CoFeP<sub>2</sub> [No. 26]
functional: r2SCAN
number of electrons in occupied 3d states per Fe atom: 7.1
mean energy of the filled iron 3d states measured from the Fermi level: -2.47 eV
number of electrons in occupied 3d states per Co atom: 8.0
mean energy of the filled cobalt 3d states measured from the Fermi level: -2.69 eV
number of electrons in occupied 3p states per P atom: 3.5
mean energy of the filled phosphorus 3p states measured from the Fermi level: -5.44 eV